Calculated properties

At the r2SCAN level, Mg on Hf's site next to N on O's site in HfZrO4 in Pc (polar orthorhombic phase, Hf and Zr in alternate (001) planes, charge +3, on the O site with 2 Hf at 2.04 to 2.13 Å and 1 Zr at 2.17 Å) (remark: such values missed their lab check, which had only other elements) shows an initial-state Hf 4f core-level shift ΔE$_{B}$ with respect to the perfect crystal for the atom at 3.0 Å from the defect centre of 0.50 eV, an initial-state Zr 3d core-level shift ΔE$_{B}$ with respect to the perfect crystal for the atom at 3.1 Å from the defect centre of 0.43 eV and an initial-state Zr 3d core-level shift ΔE$_{B}$ with respect to the perfect crystal for the atom at 3.8 Å from the defect centre of 0.81 eV.
According to r2SCAN, interstitial Ta in monoclinic HfO2 in P21/c (charge -1) (remark: such values missed their lab check, which had only other elements; the frozen core may make Hf's shifts 10 to 20% too large) has a Hf 4f binding energy shift from the defect-free crystal in the initial-state approximation, for one atom 2.6 Å from the defect centre (lower value of 2 site types at this distance) of -1.21 eV, a Hf 4f BE shift vs. defect-free bulk in the initial-state approximation (single atom 2.6 Å from the defect centre, higher-valued of 2 environments at this distance) of -1.03 eV, a Hf 4f binding energy shift from the defect-free crystal in the initial-state approximation, for one atom 2.8 Å from the defect centre (lower value of 2 site types at this distance) of -0.76 eV, a Hf 4f BE shift vs. defect-free bulk in the initial-state approximation (single atom 2.8 Å from the defect centre, higher-valued of 2 environments at this distance) of -0.57 eV, a Hf 4f binding energy shift from the defect-free crystal in the initial-state approximation, for one atom 3.0 Å from the defect centre (lower value of 2 site types at this distance) of -0.65 eV and a Hf 4f BE shift vs. defect-free bulk in the initial-state approximation (single atom 3.0 Å from the defect centre, higher-valued of 2 environments at this distance) of -0.19 eV.